Calculated properties

Calculations on Ba2CaAu (P4/mmm, #123) with BEEF-vdW yield a density of states N(E) averaged over approximately EF ± 0.2 eV of 1.137 states/eV per atom and an average vF of 3.069 10⁵ m/s.
Calculations on VCuNi (P-6m2) with LDA yield a density of states N(E) averaged over approximately EF ± 0.2 eV of 0.880 states/eV per atom and an average vF of 2.974 10⁵ m/s.
With r2SCAN, we obtain for BeMg2CdTe4 (Cm) an average distance from Cd to its 4 nearest neighbors of 2.810 Å and an average distance from Mg to its 4 nearest neighbors of 2.790 Å.
With PET-MAD-S 1.6 (machine-learned potential), we obtain for CdAgZn (P-6m2) a K0 of 79 GPa.
Calculations on SrRhGa (P4/nmm, #129) with PBEsol yield a resistivity–mean free path product in the basal plane of 50.31 10⁻¹⁶ Ω m², a ρ0 × λ (∥ c) of 46.79 10⁻¹⁶ Ω m², a Hill-averaged Poisson ratio of 0.218, a longitudinal sound velocity vl (polycrystalline) of 3.569 km s⁻¹, a polycrystalline shear wave velocity of 2.143 km s⁻¹ and an elastic-constant Debye temperature TD of 247.4 K.
With r2SCAN, we obtain for ScGa2AlN4 (P2/m) (remark: doubtful) a hole effective mass mh* harmonically averaged over directions of 0.601 m0.
Calculations on K2MgSiS4 (I-42m, #121) with MACE-MPA-0 (machine-learned potential) yield a Hill shear modulus of 13.22 GPa, a VRH Young's modulus of 33.92 GPa, an elastic stiffness c11 of 43.65 GPa, an elastic stiffness c12 of 13.76 GPa, an elastic stiffness c13 of 9.18 GPa and an elastic stiffness c33 of 92.91 GPa.
Calculations on Rb2AgNbO4 (I-42m, #121) with HSE06 yield an elastic stiffness c44 of 0.28 GPa.
Calculations on Cd3Hg2STe4 (R3m, #160) with r2SCANh+SOC yield a computed Eg^dir of 0.408 eV.
Calculations on RaS2 (C2/c, #15) (+0.8% biaxial strain in the (001) plane) with PBEsol yield a softest optical mode frequency at q = 0 (negative if unstable) of 51.37 1/cm.
With MS2, we obtain for NaAg3ZrS4 (P-43m, #215) a computed Eg^dir of 1.997 eV.
Calculations on TaCr2Mn (F-43m, #216) (+2.4% biaxial strain in the (111) plane) with PBEsol yield a softest optical mode frequency at q = 0 (negative if unstable) of 209.5 1/cm.